methylated amorphous SiO2 with 2.8 Si-CH3/nm² and 1.4 OH/nm² (model of SiOCH), reaction C8H18O3P* + H2 → OctPO3H2 + H* at a full inhibitor layer of octylphosphonic acid (bound by OctPO3H2 + OH* → PC8H18O3* + H2O; 0.7 per nm²), lateral cell area 1.45 nm², under 10 Pa of gas / transition-state theory on optB88-vdW//r2SCAN+rVV10 (remark: r2SCAN+rVV10 missed its lab check on layers' densities and losses; crowded by its periodic images; one patch of a glass that a learned potential made; the slab may have a lower form) / log10 of the net rate per site in s⁻¹, ignoring competing reactions (150 °C) -15.1 / log10 of the net rate per site in s⁻¹, ignoring competing reactions (250 °C) -11.7 / log10 of the net rate per site in s⁻¹, ignoring competing reactions (350 °C) -9.4 / log10 of the net rate per site in s⁻¹, ignoring competing reactions (450 °C) -7.7
a-Al2O3 with an OH site density of 7.2 sites/nm², reaction O-H* + Hf(NMe2)4 → O-Hf(NMe2)3* + HNMe2 (Hf(NMe2)4 = tetrakis(dimethylamido)hafnium) at a full inhibitor layer of bis(dimethylamino)dimethylsilane (bound by SiMe2(NMe2)2 + H* → SiC4H12N* + C2H7N; 1.8 per nm²), less one molecule per cell,, lateral cell area 1.11 nm², under 10 Pa of gas / transition-state theory on r2SCAN+rVV10 (remark: not checked against measurements; crowded by its periodic images; one patch of a glass that a learned potential made; other bonds change too; the slab has a lower form; with estimated vibrations) / log10 of the net rate per site in s⁻¹, ignoring competing reactions (150 °C) 4.1 / log10 of the net rate per site in s⁻¹, ignoring competing reactions (250 °C) 4.1 / log10 of the net rate per site in s⁻¹, ignoring competing reactions (350 °C) 4.0
a-Si3N4 with an areal density of 4.3 per nm² for NH2 and 4.3 per nm² for NH, reaction [CH3O3S]* + Ru(EtCp)2 → EtCp* + [CH3O3S]Ru(EtCp) (Ru(EtCp)2 = bis(ethylcyclopentadienyl)ruthenium) at a full inhibitor layer of methanesulfonic acid (bound by MeSO3H + NH2* → CH3SO3* + NH3; 3.4 per nm²), lateral cell area 1.16 nm², under 10 Pa of gas / transition-state theory on r2SCAN+rVV10 (remark: not checked against measurements; from a constrained structure, not a true saddle; its edge-sharing tetrahedra may be unusually reactive; one patch of a glass that a learned potential made; the final products' energy is unknown; the slab has a lower form; with estimated vibrations) / log10 of the net rate per site in s⁻¹, ignoring competing reactions (150 °C) -62.6 / log10 of the net rate per site in s⁻¹, ignoring competing reactions (250 °C) -51.0 / log10 of the net rate per site in s⁻¹, ignoring competing reactions (350 °C) -43.0
pristine Ru(0001), reaction AlMe2(OiPr) → AlMe(OiPr)* + Me* (AlMe2(OiPr) = isopropoxodimethylaluminium) at a full inhibitor layer of bis(dimethylamino)dimethylsilane (bound by SiMe2(NMe2)2 → SiC6H17N2* + ½ H2; 1.9 per nm²), lateral cell area 1.57 nm², under 10 Pa of gas / transition-state theory on rev-vdW-DF2//r2SCAN+rVV10 (remark: not checked against measurements; from a constrained structure, not a true saddle; the inhibitors move aside, over an unknown barrier; the product can fall back, so it assumes a further step that takes 1 s; the top may be a constrained point on the way into the layer; with estimated vibrations) / log10 of the net rate per site in s⁻¹, ignoring competing reactions (150 °C) -5.4 / log10 of the net rate per site in s⁻¹, ignoring competing reactions (250 °C) -7.4 / log10 of the net rate per site in s⁻¹, ignoring competing reactions (350 °C) -8.7
a-HfO2 with an OH site density of 6.7 sites/nm², reaction O-H* + HfCp(OMe)3 → O-Hf(C5H5)(OMe)2* + MeOH (HfCp(OMe)3 = (cyclopentadienyl)trimethoxohafnium), lateral cell area 1.19 nm², under 10 Pa of gas / transition-state theory on ωB97M-V//r2SCAN+rVV10 (remark: r2SCAN+rVV10 missed its lab check on sticking probabilities; includes a surface proton's move; one patch of a glass that a learned potential made) / log10 of the net rate per site in s⁻¹, ignoring competing reactions (150 °C) 1.3 / log10 of the net rate per site in s⁻¹, ignoring competing reactions (250 °C) 3.9 / log10 of the net rate per site in s⁻¹, ignoring competing reactions (350 °C) 4.1 / log10 of the net rate per site in s⁻¹, ignoring competing reactions (450 °C) 4.0
W(110) + (2×1)-O(3-fold hollow) at θ = 1/2, reaction HfCp(NMe2)3 → Hf(C5H5)(NMe2)2* + NMe2* (HfCp(NMe2)3 = (cyclopentadienyl)tris(dimethylamido)hafnium), lateral cell area 1.13 nm², under 10 Pa of gas / transition-state theory on optB88-vdW//r2SCAN+rVV10 (remark: r2SCAN+rVV10 missed its lab check on sticking probabilities; crowded by its periodic images; no saddle was found; the product can fall back, so it assumes a further step that takes 1 s) / log10 of the net rate per site in s⁻¹, ignoring competing reactions (150 °C) 3.6 / log10 of the net rate per site in s⁻¹, ignoring competing reactions (250 °C) -0.9 / log10 of the net rate per site in s⁻¹, ignoring competing reactions (350 °C) -4.0 / log10 of the net rate per site in s⁻¹, ignoring competing reactions (450 °C) -6.2